Calculated properties

Within r2SCAN+D3(BJ)-ATM+SOC, the C_P defect (site 1 of 4) in In2PAs [R3m, No. 160] (1 out of 12) (remark: doubtful: it includes the strain energy of another functional's geometry) is found to have a ΔE_sub of 3.44 eV.
Within WC, the neutral Zn_i defect in ZnBa3O4 [R-3c, No. 167] (32-site supercell, all Δμ = 0 relative to the elemental phases) (remark: doubtful: it includes the strain energy of another functional's geometry) is found to have a formation enthalpy of 2.53 eV.
Within rMS-RPBEl, the (001) facet of SnIn8 [I4/mmm, No. 139] (t_film = 7.5 Å) (remark: doubtful) is found to have an electronic density of states near the Fermi level (within about 0.2 eV) of 0.421 states/eV per atom.
Within DFT-PBEsol, the neutral Pd_P defect in Pd3MgP [P-1, No. 2] (30-site supercell, all Δμ = 0 relative to the elemental phases) is found to have a formation enthalpy of 2.10 eV.
The neutral V_Sc defect (next to 2 Ag and 6 Al) in Al3AgSc4 [Pmmm, No. 47] (supercell of 32 atoms) was studied in r2SCAN+SOC, where its electronic density of states near the Fermi level (within about 0.4 eV) equals 0.626 states/eV per atom.
The neutral V_Ge defect (site 3 of 5) in SnGe5Si8 [R3m, No. 160] (supercell of 42 atoms) was studied in DFT-r2SCAN (remark: doubtful: a label or description may not fit the structure that was computed), where its electronic density of states near the Fermi level (within about 0.4 eV) equals 0.144 states/eV per atom.
The Te_Br defect (2-fold site) in ScNaRb2Br6 [I4/m, No. 87] (1 out of 30) was studied in DFT-r2SCAN, where its lattice parameter a equals 7.653 angstrom, its length of lattice vector c equals 11.33 angstrom, its average bond length at the dopant site (2 nearest neighbors) equals 2.940 angstrom and its volume change per atom equals 0.967 %.
Within DFT-PBEsol, the (11-20) facet of InCu2IrSc4 [R-3m, No. 166] (t_film = 11.6 Å) is found to have an electronic density of states near the Fermi level (within about 0.2 eV) of 0.730 states/eV per atom.
P substituting for Mg in MgCu2O3 [Pmmn] (25% P) was studied in DFT-r2SCAN, where its electronic density of states near the Fermi level (within about 0.4 eV) equals 0.484 states/eV per atom.
Sn3TeSe3 [P21/m, No. 11] was studied in MACE-MPA-0 (machine-learned potential), where its V/N equals 30.6 Å3/atom.
A freestanding sheet of PtSnHfSe6 [R3, No. 146] (2 layers thick) was studied in HSE06+D3(BJ), where its valence band maximum below the vacuum level equals 6.23 eV.
Within DFT-r2SCAN, the Ca_W defect in beta-tungsten diphosphide (1 out of 12) is found to have a lattice parameter a of 3.223 angstrom, a unit-cell parameter b of 11.28 angstrom, a length of lattice vector c of 5.011 angstrom, an average bond length at the dopant site (7 nearest neighbors) of 2.661 angstrom and a volume change per atom of 2.664 %.
The (001) facet of ZnTi2O [Cmcm, No. 63] (t_film = 8.2 Å) was studied in DFT-PBEsol, where its surface energy γ equals 1.54 J m-2.
Within SCAN, a neutral H interstitial in GeSi4C2 [Cm] (42-atom cell) is found to have an electronic density of states near the Fermi level (within about 0.4 eV) of 0.126 states/eV per atom.
Within DFT-PBEsol, the neutral V_Cl defect in a sheet of CoFCl (supercell of 36 atoms) is found to have a total magnetic moment per cell of 35 μB and a largest local magnetic moment (spin contribution) of 2.493 μB.
Within DFT-r2SCAN, a vanadium-for-tin substitution in niggliite (SnPt) (1 out of 16) (remark: doubtful: the run may have ended in a false, metastable or unconverged electronic or spin state) is found to have an electronic density of states near the Fermi level (within about 0.4 eV) of 0.408 states/eV per atom, a spin polarization near E_F of 14.06 %, a total magnetic moment per cell of 2.372 μB and a largest local magnetic moment (spin contribution) of 2.220 μB.